Computed values

initially bare β-Si3N4(10-10), then modified (added HF: 0.8 per nm²), recoil ejection of SiF from the surface, kick along the outward normal to the group SiF as a whole, which has 3 Si-N bonds to the surface and whose Si lies 1.58 Å below the highest atom, 1.32 nm² cell at 0 K, one trajectory after a recoil of 15.37 eV / r²SCAN molecular dynamics / magnetic moment summed over the atomic spheres of the SiF at 96.31 fs: 0.28 Bohr magnetons